Te4TlY (P4/nbm, #125) was studied in r²SCAN+rVV10, where its energy separation between the highest and second-highest valence bands at the VBM k-point equals 0.80 eV, its closest approach in energy of the top valence band to the next lower band around the VBM equals 0.73 eV and its energy separation between the VBM and the opposite-spin valence band edge equals 0.00 eV.

magnesium selenate (MgSeO4) (Cmcm, #63) was studied in a calculation of effective masses (r²SCAN on HSE06's structure, without spin-orbit coupling), where its energy separation between the highest and second-highest valence bands at the VBM k-point equals 0.65 eV.

F2Mg3O8Se2 (P2_1/c, #14) was studied in a calculation of effective masses (r²SCAN on HSE06's structure, without spin-orbit coupling), where its energy separation between the highest and second-highest valence bands at the VBM k-point equals 0.08 eV.

Within r²SCAN+U, Cu4KO4Tl3 (C2, #5) is found to have an energy separation between the highest and second-highest valence bands at the VBM k-point of 0.21 eV, a closest approach in energy of the top valence band to the next lower band around the VBM of 0.06 eV and an energy separation between the VBM and the opposite-spin valence band edge of 0.00 eV.

Within a calculation of effective masses (r²SCAN on HSE06's structure, without spin-orbit coupling), Li2CdGa2O5 (C222) is found to have an energy separation between the highest and second-highest valence bands at the VBM k-point of 0.03 eV.

Ge2N2O (Cmc2_1, #36) was studied in a calculation of effective masses (r²SCAN on HSE06's structure, without spin-orbit coupling), where its energy separation between the highest and second-highest valence bands at the VBM k-point equals 0.14 eV.

AgNa2O4P (Pmn2_1, #31) was studied in a calculation of effective masses (r²SCAN on HSE06's structure, without spin-orbit coupling), where its energy separation between the highest and second-highest valence bands at the VBM k-point equals 0.04 eV.